rev-vdW-DF2 run on Ni(111) (clean surface), ordered monolayer of the thiol C12H26S (R-SH → RS* + ½ H2, R = dodecyl), grafting density 3.85 molecules/nm², 1 per simulation cell (remark: this kind of calculation missed its lab check; such changes were mostly too negative) finished: work-function modification Δϕ due to the coating = -1.93 eV
r2SCAN on HSE06 geometries run on beta-Ga₂O₃, Sn_Ga–Li_Ga center, charge 0, spin 1/2, on the Ga site with 6 O at a mean 2.00 Å and the Ga site with 6 O at a mean 2.00 Å, about C1 symmetry, nucleus: Ga with 4 O at 1.80 to 1.88 Å, 3.31 Å from the atom with the most spin (remark: the isotropic part lacks core polarization; in a test radical the isotropic part was over 25% off the all-electron value) finished: ⁶⁹Ga isotropic hyperfine coupling = -14.3 MHz, ⁶⁹Ga anisotropic hyperfine parameter b (A∥ = a + 2b) = 0.55 MHz
LAK on r2SCAN geometries run on In-Ga-O in the amorphous phase (In:Ga at. ratio 2:1), O atom (bonded to 2 In and 1 Ga; 3.14 Å from the defect) at interstitial H (charge +1; as a hydroxyl; nearest metals In at 2.5 Å, In at 2.6 Å, In at 2.8 Å, Ga at 2.8 Å and In at 3.1 Å) (remark: such values missed their lab check; a learned potential made the glass) finished: ¹⁷O QCC (C_Q) = 3.54 MHz
PBE0-D3(BJ)//ωB97X-D3(BJ) run on gas-phase dissociative electron attachment e⁻ + Ti(NHMe)(NMe2)3 → Ti(NHMe)(NMe2)2 + NMe2⁻ (remark: not checked against measurements) finished: reaction threshold energy from thermochemistry at 0 K = 2.82 eV